| Crystal | Space group | Case | Method | Remark | Surface energy per unit area [J m⁻²] | observed |
|---|---|---|---|---|---|---|
| In2MgN2 (11-20) surface | R-3m | film 5.0 angstroms in thickness | DFT (PBE) | - | 1.1 | - |
| dhcp aluminium (0001) surface | P6_3/mmc | film 7.1 angstroms in thickness | SCAN | - | 0.9 | Al (fcc, Fm-3m): mean surface energy = 1.1 J/m² |
| SnPbSeTe (11-20) surface | R3m | film 4.5 angstroms in thickness | DFT (PBE) | - | 0.2 | - |
| alpha-aluminum(III) oxide (10-11) surface | R-3c | film 7.9 angstroms in thickness | r²SCAN+D3(BJ) | - | 2.7 | Al2O3 (R-3c): mean surface energy = 1 J/m² (from equilibrium with liquid nickel, sessile drop) |
| Al4CuRu (100) surface | I422 | film 11.9 angstroms in thickness | MACE-MPA-0 (machine-learned potential) | - | 1.6 | - |
| K2NiF4-type ZrBa2O4 (001) surface | - | film 6.7 angstroms in thickness | vdW-DF-cx | doubtful: it includes the strain energy of another functional's geometry | 0.8 | - |
| 6H-zinc monosulfide (10-10) surface | - | film 7.7 angstroms in thickness | DFT (LDA) | doubtful: it includes the strain energy of another functional's geometry | 1.0 | - |
| GaTi2 (10-10) surface | P6_3/mmc | film 15.5 angstroms in thickness | PET-MAD-S 1.6 (machine-learned potential) | - | 2.3 | - |
| B20 AlPt (110) surface | P2_13 | film 6.9 angstroms in thickness | DFT (PBEsol) | - | 2.0 | - |
| hcp nickel (10-10) surface | P6_3/mmc | film 8.5 angstroms in thickness | DFT (PBEsol) | - | 2.3 | Ni (Fm-3m): mean surface energy = 2.385 J/m² (high temperature, printed temperature unit doubtful) |
| Cu2InAlO4 | P-3m1 | (11-20) surface, 6.1 Å film | PBEsol+U | doubtful: it includes the strain energy of another functional's geometry | 1.0 | - |
| layered hexagonal AlN | P63/mmc | (11-20) surface, 9.9 Å film | DFT (PBE) | doubtful: it includes the strain energy of another functional's geometry | 2.0 | - |
| Al4CoRu (11-20) surface | R-3m | film 8.1 angstroms in thickness | DFT (PBEsol) | - | 1.7 | - |
| MnNiP | Pnma | (010) surface, 6.9 Å film | DFT (LDA) | doubtful: it includes the strain energy of another functional's geometry | 2.4 | - |
| In2ScLa3 (10-10) surface | P-3m1 | film 4.8 angstroms in thickness | PET-MAD-S 1.6 (machine-learned potential) | - | 0.9 | - |
| marcasite-type iron diphosphide (010) surface | Pnnm | film 16.8 angstroms in thickness | LAK | doubtful: it includes the strain energy of another functional's geometry | 1.5 | - |
| FeNi (11-20) surface | P-6m2 | film 7.4 angstroms in thickness | RPBE | doubtful: it includes the strain energy of another functional's geometry | 2.2 | - |
| TiSiO4 | Cmmm | (100) surface, 6.3 Å film | DFT (PBE) | - | 0.3 | - |
| WHfO4 (100) surface | P2_1 | film 9.8 angstroms in thickness | PW91 | doubtful: it includes the strain energy of another functional's geometry | 1.3 | - |
| chalcopyrite magnesium silicon diphosphide (110) surface | - | film 8.1 angstroms in thickness | DFT (PBEsol) | - | 0.9 | - |
| Al4RuOs (100) surface | C2/m | film 16.7 angstroms in thickness | PET-MAD-S 1.6+D3(BJ) (machine-learned potential) | - | 2.1 | - |
| TaHfN2 (11-20) surface | P-6m2 | film 6.1 angstroms in thickness | PET-OMat-S (machine-learned potential) | - | 2.0 | - |
| BiNaSSe (11-20) surface | R3m | film 8.2 angstroms in thickness | DFT (PBE) | doubtful: it includes the strain energy of another functional's geometry | 0.3 | - |
| wurtzite zinc monoselenide (10-10) surface | - | film 6.9 angstroms in thickness | WC | doubtful: it includes the strain energy of another functional's geometry | 0.4 | ZnSe (F-43m): surface energy = 0.6 J/m² ((110) face, fracture energy, fracture experiments) |
| La2Si3N4O3 (100) surface | P-42_1m | film 11.7 angstroms in thickness | DFT (PBE) | - | 2.2 | - |
| Au (gold) | Fm-3m | (110) surface, film 5.7 angstroms in thickness | EAM (force field) | - | 0.7 | Au (Fm-3m): mean surface energy = 1.41 J/m² (near melting point) |
| TiHf4N5 (110) surface | I4/mmm | film 8.9 angstroms in thickness | DFT (PBEsol) | - | 1.7 | - |
| MgGaAlO4 (11-20) surface | R3m | film 4.7 angstroms in thickness | DFT (PBEsol) | - | 1.0 | - |
| Ni4Mn (110) surface | I4/mmm | film 6.9 angstroms in thickness | DFT (PBEsol) | doubtful | 2.8 | - |
| MoHfCN (11-20) surface | P3m1 | film 4.5 angstroms in thickness | SevenNet-l3i5 (machine-learned potential) | - | 2.2 | - |
| LiAg2Ge | Fm-3m | (110) surface, 11.4 Å film | DFT (LDA) | doubtful: it includes the strain energy of another functional's geometry | 0.9 | - |
| Al3GaPAs3 (010) surface | Cm | film 8.0 angstroms in thickness | SCAN | doubtful: it includes the strain energy of another functional's geometry | 0.9 | - |